DFT results

When β-Ta2H in C222 is calculated with r2SCAN meta-GGA, the atomic volume is 13 Å^3/atom.
We ran r2SCAN+D3(BJ) on Ca3SrNb2O9 in P-3m1 and found that its atomic volume is 15 Å^3/atom.
When Na2YAgIBr5 in P1 is calculated with DFT (PBEsol), the atomic volume is 32 Å^3/atom.
We ran r2SCANh on Mg2Hg2Se3Te in R3m (+2% biaxial strain in the (11-20) plane) and found that its atomic volume is 30 Å^3/atom.